Computed values

Task: estimate the DFT-PBEsol result for monoclinic MgSnPb$_{3}$Se$_{5}$ in Cm, no. 8.
Answer: ΔE$_{mix}$ vs. C2/m MgPb$_{4}$Se$_{5}$ and C2/m MgSn$_{4}$Se$_{5}$ 0.160 meV/atom